With PBE+D3, we obtain for an atomically thin sheet of BiSbI6 in R3 (number of layers: 3) a CBM depth below vacuum of 3.9 eV.
With r2SCAN+D3(BJ), we obtain for the neutral In vacancy (VIn) (4-fold site) in In2GaS4 (indium gallium sulfide) in P3m1 (28-atom supercell, elemental reference states) an E_f of -1.2 eV.
Calculations on an atomically thin sheet of GaScO3 (gallium scandium oxide) in P3m1 (1 layer thick) with DFT (PBEsol) (remark: doubtful) yield an ionization potential of 6.2 eV.
With DFT (PBE), we obtain for Pb substituting for Ti in ZrTi2N3 in I4/mmm (1 in 10) an electronic density of states near the Fermi level (within about 0.4 eV) of 0.388 states/eV per atom.
Calculations on the CoNiGeSi(010) surface in Pmc2_1 (5.8 Å thick) with DFT (PBEsol) yield an electronic density of states near the Fermi level (within about 0.2 eV) of 0.505 states/eV per atom.
With hybrid DFT (HSE06), we obtain for the ordered Mg0.5Zn0.5O(11-20) surface in P3m1 (6.5 Å thick) a CBM depth below vacuum of 3.1 eV.
Calculations on γ-GaSe in R3m with SevenNet-0+D3(BJ) (machine-learned potential) yield a formation energy per atom of -0.6 eV/atom. Experiment gives GaSe (phase not stated) a formation enthalpy of -35 kcal/mol (298 K, combustion calorimetry).
Calculations on the (010) surface of Ge5STe4 in Cm (8.1 Å film) with DFT (PBE) yield a calculated band gap of 0.6 eV.
With DFT (LDA), we obtain for a (110) film of FeN (about 9 Å thick, with Ni for the outermost Fe) an E_vac − EF of 5.1 eV.
Calculations on an atomically thin sheet of monoclinic InSe (1 layer thick) with r2SCAN+D3(BJ) yield an ionization potential of 5.7 eV.
Calculations on Ga4As3N in P-43m with PET-MAD-S 1.6 (machine-learned potential) yield an aggregate shear-wave velocity VS of 2.863 km s⁻¹ and a Debye temperature derived from elastic moduli of 352.7 K.
With r2SCAN+rVV10, we obtain for Cl replacing S (ClS) in ordered PtS0.5Se1.5 in P3m1 (1/4 substitution) an electronic density of states near the Fermi level (within about 0.4 eV) of 0.262 states/eV per atom.
With DFT (LDA), we obtain for the (0001) surface of corundum-type In2O3 in R-3c (4.9 Å film) an ionization potential of 6.1 eV. In experiments on In2O3 (Ia-3), the ionisation energy is 8.15 eV.
Calculations on Mg substituting for Li in RbLi2H3 in P-3m1 (1 in 8) with DFT (r2SCAN) (remark: doubtful) yield a total spin magnetic moment of the cell of 0.208 Bohr magnetons and a max. atomic spin moment ms of 0.012 Bohr magnetons.
With PET-OMat-S (machine-learned potential), we obtain for Hf replacing In (HfIn) (site 2 of 2) in In2GaSb3 (indium gallium antimonide) in P3m1 (1/8 substitution) a substitution energy E_sub of 0.8 eV.
With DFT (PBE), we obtain for the Ca-La-Cd-Pb compound Ca3La3CdPb in R-3m an electronic density of states near the Fermi level (within about 0.4 eV) of 1.040 states/eV per atom.